[r2SCAN+rVV10] TiC/AlN/TiC stack in short circuit ((0001)-oriented wurtzite film, C-terminated (111) electrodes), 8 cation planes thick, rock-salt TiC strained to fit the film, abrupt single-domain model, at the interface that the polarization points toward (remark: not checked against measurements): areal density of contacts from the film's Al to the electrode's C = 12.0 per nm², shortest length of contacts from the film's Al to the electrode's C = 1.99 Å, mean length of contacts from the film's Al to the electrode's C = 1.99 Å